Computed values

## non-crystalline SiO2, one HCl molecule
transition-state theory on r2SCAN+rVV10 results
remark: not checked against measurements; a learned potential made the glass; may hold only below about 10^5 Pa; uncertain by an order of magnitude or more; a real film may be far more permeable
log₁₀[P/(mol m⁻¹ s⁻¹ Pa⁻¹)] for the dilute gas at 25 °C, 5-cell median: -36.7

## SiO2 (amorphous, Si:OH = 6:1, model formula Si36O75H6), one N2 molecule
transition-state theory on r2SCAN on r2SCAN+rVV10 geometries results
remark: not checked against measurements; the glass is a bond-switching model; uncertain by an order of magnitude or more; a real film may be far more permeable; in some cells the top is approximate, as no saddle converged, or the barrier is only a lower bound for its path
log₁₀[P/(mol m⁻¹ s⁻¹ Pa⁻¹)] for the dilute gas at 25 °C, 5-cell median: -32.9
log₁₀[P/(mol m⁻¹ s⁻¹ Pa⁻¹)] for the dilute gas at 200 °C, 5-cell median: -26.2
log₁₀[P/(mol m⁻¹ s⁻¹ Pa⁻¹)] for the dilute gas at 400 °C, 5-cell median: -22.7

## organosilicate glass (SiCOH) with CH2 as a quarter of its bridges (modelled as Si32C16O48H32), one NH3 molecule
transition-state theory on rev-vdW-DF2 on r2SCAN+rVV10 geometries results
remark: not checked against measurements; the glass is a bond-switching model; uncertain by an order of magnitude or more; a real film may be far more permeable; in some cells a lower path may be missing, or the top is approximate, as no saddle converged, or what the saddle joins is unconfirmed
log₁₀[P/(mol m⁻¹ s⁻¹ Pa⁻¹)] for the dilute gas at 200 °C, 5-cell median: -20.6
log₁₀[P/(mol m⁻¹ s⁻¹ Pa⁻¹)] for the dilute gas at 400 °C, 5-cell median: -18.8

## non-crystalline HfSiO4, one H2O molecule
transition-state theory on r2SCAN on r2SCAN+rVV10 geometries results
remark: not checked against measurements; a learned potential made the glass; may hold only below about 10^-9 Pa; for the intact gas, which may also react with the glass; uncertain by an order of magnitude or more; a real film may be far more permeable; in some cells a lower path may be missing, or the barrier is only a lower bound for its path, or the gas only turns or shifts at the saddle, or one of the path's saddles is unconfirmed, so the barrier may be too low
log₁₀[P/(mol m⁻¹ s⁻¹ Pa⁻¹)] for the dilute gas at 25 °C, 5-cell median: -26.4

## amorphous organosilicate dielectric (SiCOH) containing one -CH3 group per silicon atom (simulated as Si22C22O33H66), one H2O molecule
transition-state theory on r2SCAN+rVV10 results
remark: not checked against measurements; the glass is a bond-switching model; may hold only below about 10^4 Pa; uncertain by an order of magnitude or more; a real film may be far more permeable; in some cells a lower path may be missing
log₁₀[P/(mol m⁻¹ s⁻¹ Pa⁻¹)] for the dilute gas at 25 °C, 5-cell median: -13.4

## non-crystalline TiO2, one H2O molecule, single-cell bottleneck in a ring containing 5 titanium and 5 oxygen atoms, center-to-nearest-atom distance 1.6 Å in the pristine glass, closest approach 1.48 Å between H and O
transition-state theory on r2SCAN+rVV10 results
remark: not checked against measurements; a learned potential made the glass; bonds of the glass change; may hold only below about 10^1 Pa; for the intact gas, which may also react with the glass; a lower path may be missing; uncertain by an order of magnitude or more; a real film may be far more permeable
cell-specific log10 permeability (mol/(m s Pa), dilute gas, T = 25 °C): -43.4

## hydrogenated amorphous silicon carbonitride (SiCN:H) with 21% H (modelled as Si46N32C26H28), one triplet O2 molecule, at one cell's bottleneck, in a ring of 9 Si, 4 C and 5 N atoms, centred 1.37 Å from the nearest atom of the undisturbed glass, closest contact O to H 1.74 Å
transition-state theory on r2SCAN+rVV10 results
remark: not checked against measurements; the glass is a bond-switching model; the search can miss sites where the gas takes an electron or reacts; for the intact gas, which may also react with the glass; another electronic state may be lower; uncertain by an order of magnitude or more; a real film may be far more permeable
cell-specific log10 permeability (mol/(m s Pa), dilute gas, T = 25 °C): -47.0
cell-specific log10 permeability (mol/(m s Pa), dilute gas, T = 200 °C): -35.4
cell-specific log10 permeability (mol/(m s Pa), dilute gas, T = 400 °C): -29.5

## amorphous Si4O5N2, one HCl molecule
transition-state theory on r2SCAN+rVV10 results
remark: not checked against measurements; a learned potential made the glass; for the intact gas, which may also react with the glass; uncertain by an order of magnitude or more; a real film may be far more permeable; in some cells a lower path may be missing, or the top is approximate, as no saddle converged
log₁₀[P/(mol m⁻¹ s⁻¹ Pa⁻¹)] for the dilute gas at 25 °C, 5-cell median: -63.0
log₁₀[P/(mol m⁻¹ s⁻¹ Pa⁻¹)] for the dilute gas at 200 °C, 5-cell median: -45.6
log₁₀[P/(mol m⁻¹ s⁻¹ Pa⁻¹)] for the dilute gas at 400 °C, 5-cell median: -36.7
log₁₀[P/(mol m⁻¹ s⁻¹ Pa⁻¹)] for the dilute gas at 900 °C, 5-cell median: -27.7

## phosphosilicate glass (PSG) with P:Si = 1:8 (Si32P4O74 model), one H2 molecule, at the bottleneck of one simulation cell, within a ring of 7 Si, 1 P and 8 O, centered 2.16 Å from the nearest atom of the unperturbed glass, shortest contact H···O 2.18 Å
transition-state theory on r2SCAN+rVV10 results
remark: not checked against measurements; the glass is a bond-switching model; uncertain by an order of magnitude or more; a real film may be far more permeable
cell-specific log10 permeability (mol/(m s Pa), dilute gas, T = 25 °C): -20.7
cell-specific log10 permeability (mol/(m s Pa), dilute gas, T = 200 °C): -17.9
cell-specific log10 permeability (mol/(m s Pa), dilute gas, T = 400 °C): -16.5
cell-specific log10 permeability (mol/(m s Pa), dilute gas, T = 900 °C): -14.9

## a-SiOC (9 at.% C, H-free, Si42C10O64 supercell), one Xe atom, at the bottleneck of one simulation cell, within a ring of 10 Si, 1 C and 9 O, centered 2 Å from the nearest atom of the unperturbed glass, shortest contact Xe···O 2.75 Å
transition-state theory on r2SCAN+rVV10 results
remark: not checked against measurements; the glass is a bond-switching model; may hold only below about 10^3 Pa; uncertain by an order of magnitude or more; a real film may be far more permeable
cell-specific log10 permeability (mol/(m s Pa), dilute gas, T = 25 °C): -49.4

## hydrogenated amorphous silicon, with 10% H (modelled as H12Si108), one CO molecule
transition-state theory on r2SCAN on r2SCAN+rVV10 geometries results
remark: not checked against measurements; a learned potential made the glass; for the intact gas, which may also react with the glass; may be too low, as a cell with no path isn't counted; uncertain by an order of magnitude or more; a real film may be far more permeable; in some cells the gas is partly an ion, which semilocal DFT favours
log₁₀[P/(mol m⁻¹ s⁻¹ Pa⁻¹)] for the dilute gas at 25 °C, 2-cell median: -52.1
log₁₀[P/(mol m⁻¹ s⁻¹ Pa⁻¹)] for the dilute gas at 200 °C, 2-cell median: -38.6
log₁₀[P/(mol m⁻¹ s⁻¹ Pa⁻¹)] for the dilute gas at 400 °C, 2-cell median: -31.7

## Si30C10O55H30 model of organosilicate glass (SiCOH) with a methyl-to-silicon ratio of 1:3, one NO molecule
transition-state theory on r2SCAN+rVV10 results
remark: not checked against measurements; the glass is a bond-switching model; the search can miss sites where the gas takes an electron or reacts; uncertain by an order of magnitude or more; a real film may be far more permeable; in some cells the gas only turns or shifts at the saddle, or the top is approximate, as no saddle converged, or the barrier is only a lower bound for its path
log₁₀[P/(mol m⁻¹ s⁻¹ Pa⁻¹)] for the dilute gas at 25 °C, 5-cell median: -20.0
log₁₀[P/(mol m⁻¹ s⁻¹ Pa⁻¹)] for the dilute gas at 200 °C, 5-cell median: -18.1
log₁₀[P/(mol m⁻¹ s⁻¹ Pa⁻¹)] for the dilute gas at 400 °C, 5-cell median: -17.1

## amorphous Si36F8O68 representing fluorosilicate glass (SiOF) with 7 at.% F, one HCl molecule, single-cell bottleneck in a ring containing 11 silicon and 11 oxygen atoms, center-to-nearest-atom distance 1.74 Å in the pristine glass, closest approach 1.82 Å between H and O
transition-state theory on r2SCAN+rVV10 results
remark: not checked against measurements; the glass is a bond-switching model; may hold only below about 10^5 Pa; uncertain by an order of magnitude or more; a real film may be far more permeable
cell-specific log10 permeability (mol/(m s Pa), dilute gas, T = 25 °C): -33.3

## Si27C18O45H54 supercell representing low-k OSG (SiCOH) with 2 terminal methyls per 3 Si, one Cl2 molecule, at one supercell's bottleneck, with a closest Cl–H contact of 2.53 Å and its centre 1.84 Å from the nearest atom of the empty host
transition-state theory on r2SCAN+rVV10 results
remark: not checked against measurements; the glass is a bond-switching model; may hold only below about 10^5 Pa; for the intact gas, which may also react with the glass; a lower path may be missing; uncertain by an order of magnitude or more; a real film may be far more permeable
cell-specific log10 permeability (mol/(m s Pa), dilute gas, T = 25 °C): -21.9

## hydrogenated amorphous carbon (a-C:H, 36 at.% H, C96H54 cell), one HCl molecule
transition-state theory on r2SCAN on r2SCAN+rVV10 geometries results
remark: not checked against measurements; the glass is a bond-switching model; for the intact gas, which may also react with the glass; uncertain by an order of magnitude or more; a real film may be far more permeable; in some cells a lower path may be missing
log₁₀[P/(mol m⁻¹ s⁻¹ Pa⁻¹)] for the dilute gas at 200 °C, 5-cell median: -42.8
log₁₀[P/(mol m⁻¹ s⁻¹ Pa⁻¹)] for the dilute gas at 400 °C, 5-cell median: -34.5

## amorphous SiN:H containing 20 at.% hydrogen (modeled as Si44N62H26), one triplet O2 molecule
transition-state theory on rev-vdW-DF2 on r2SCAN+rVV10 geometries results
remark: not checked against measurements; the glass is a bond-switching model; the search can miss sites where the gas takes an electron or reacts; for the intact gas, which may also react with the glass; may be too low, as a cell with no path isn't counted; uncertain by an order of magnitude or more; a real film may be far more permeable; in some cells the gas is partly an ion, which semilocal DFT favours, or some of the gas's spin passes to the glass
log₁₀[P/(mol m⁻¹ s⁻¹ Pa⁻¹)] for the dilute gas at 25 °C, 4-cell median: -47.2
log₁₀[P/(mol m⁻¹ s⁻¹ Pa⁻¹)] for the dilute gas at 200 °C, 4-cell median: -35.6
log₁₀[P/(mol m⁻¹ s⁻¹ Pa⁻¹)] for the dilute gas at 400 °C, 4-cell median: -29.6

## amorphous hydrogenated silicon carbonitride (a-SiCN:H) containing 39 at.% hydrogen (Si36N22C28H54 model), one H2O molecule, diffusion bottleneck in a single cell, its center 1.94 Å from the closest atom of the guest-free glass, closest contact d(H···H) = 1.90 Å
transition-state theory on r2SCAN+rVV10 results
remark: not checked against measurements; the glass is a bond-switching model; for the intact gas, which may also react with the glass; uncertain by an order of magnitude or more; a real film may be far more permeable
cell-specific log10 permeability (mol/(m s Pa), dilute gas, T = 200 °C): -15.6
cell-specific log10 permeability (mol/(m s Pa), dilute gas, T = 400 °C): -15.3

## amorphous Al2SiO5, one triplet O2 molecule, at one cell's bottleneck, in a ring of 3 Al, 4 Si and 7 O atoms, centred 1.56 Å from the nearest atom of the undisturbed glass, closest contact O to O 2.28 Å
transition-state theory on r2SCAN+rVV10 results
remark: not checked against measurements; a learned potential made the glass; bonds of the glass change; the search can miss sites where the gas takes an electron or reacts; uncertain by an order of magnitude or more; a real film may be far more permeable
cell-specific log10 permeability (mol/(m s Pa), dilute gas, T = 25 °C): -58.2
cell-specific log10 permeability (mol/(m s Pa), dilute gas, T = 200 °C): -42.4
cell-specific log10 permeability (mol/(m s Pa), dilute gas, T = 400 °C): -34.4
cell-specific log10 permeability (mol/(m s Pa), dilute gas, T = 900 °C): -26.2

## borophosphosilicate glass with a 3:2:14 molar ratio of boron to phosphorus to silicon (model composition Si28B6P4O75), one HCl molecule, one cell's bottleneck, 5 Si/1 B/1 P/7 O ring, center 2.17 Å from nearest pristine-glass atom, min. contact 1.82 Å (H–O)
transition-state theory on r2SCAN+rVV10 results
remark: not checked against measurements; the glass is a bond-switching model; for the intact gas, which may also react with the glass; uncertain by an order of magnitude or more; a real film may be far more permeable
cell-specific log10 permeability (mol/(m s Pa), dilute gas, T = 200 °C): -26.1
cell-specific log10 permeability (mol/(m s Pa), dilute gas, T = 400 °C): -22.9
cell-specific log10 permeability (mol/(m s Pa), dilute gas, T = 900 °C): -19.6

## non-crystalline AlN, one Kr atom, diffusion bottleneck in one simulation cell, ring of 5 Al + 5 N, center 1.48 Å from the nearest unperturbed host atom, closest contact d(Kr–Al) = 2.50 Å
transition-state theory on r2SCAN+rVV10 results
remark: not checked against measurements; a learned potential made the glass; bonds of the glass change; a lower path may be missing; uncertain by an order of magnitude or more; a real film may be far more permeable
cell-specific log10 permeability (mol/(m s Pa), dilute gas, T = 25 °C): -160.1
cell-specific log10 permeability (mol/(m s Pa), dilute gas, T = 200 °C): -106.3
cell-specific log10 permeability (mol/(m s Pa), dilute gas, T = 400 °C): -79.1

## sp²-bonded amorphous BN, one He atom, single-cell bottleneck in a ring containing 7 boron and 7 nitrogen atoms, center-to-nearest-atom distance 1.7 Å in the pristine glass, closest approach 2.19 Å between He and N
transition-state theory on r2SCAN+rVV10 results
remark: not checked against measurements; the glass is a bond-switching model; uncertain by an order of magnitude or more; a real film may be far more permeable
cell-specific log10 permeability (mol/(m s Pa), dilute gas, T = 25 °C): -31.6
cell-specific log10 permeability (mol/(m s Pa), dilute gas, T = 200 °C): -24.9
cell-specific log10 permeability (mol/(m s Pa), dilute gas, T = 400 °C): -21.4

## hydrogenated amorphous silicon carbide (SiC:H) with 42% H (modelled as Si40C44H60), one Xe atom
transition-state theory on r2SCAN+rVV10 results
remark: not checked against measurements; the glass is a bond-switching model; uncertain by an order of magnitude or more; a real film may be far more permeable; in some cells the top is approximate, as no saddle converged
log₁₀[P/(mol m⁻¹ s⁻¹ Pa⁻¹)] for the dilute gas at 25 °C, 5-cell median: -77.0
log₁₀[P/(mol m⁻¹ s⁻¹ Pa⁻¹)] for the dilute gas at 200 °C, 5-cell median: -53.9
log₁₀[P/(mol m⁻¹ s⁻¹ Pa⁻¹)] for the dilute gas at 400 °C, 5-cell median: -42.2

## amorphous SiBCN with 8% H (modelled as Si28B24N54C8H10), one CO molecule, at one cell's bottleneck, in a ring of 7 Si, 2 B and 9 N atoms, centred 1.65 Å from the nearest atom of the undisturbed glass, closest contact C to H 1.93 Å
transition-state theory on r2SCAN+rVV10 results
remark: not checked against measurements; the glass is a bond-switching model; may hold only below about 10^4 Pa; for the intact gas, which may also react with the glass; uncertain by an order of magnitude or more; a real film may be far more permeable
cell-specific log10 permeability (mol/(m s Pa), dilute gas, T = 25 °C): -25.3

## a-SiOCN containing 11 at.% H (Si40O40N18C10H14 cell), one H2 molecule
transition-state theory on PBE0-D3(BJ) on r2SCAN+rVV10 geometries results
remark: not checked against measurements; the glass is a bond-switching model; uncertain by an order of magnitude or more; a real film may be far more permeable; in some cells the top is approximate, as no saddle converged, or one of the path's saddles is unconfirmed, so the barrier may be too low
log₁₀[P/(mol m⁻¹ s⁻¹ Pa⁻¹)] for the dilute gas at 25 °C, 5-cell median: -17.3
log₁₀[P/(mol m⁻¹ s⁻¹ Pa⁻¹)] for the dilute gas at 200 °C, 5-cell median: -15.9
log₁₀[P/(mol m⁻¹ s⁻¹ Pa⁻¹)] for the dilute gas at 400 °C, 5-cell median: -15.1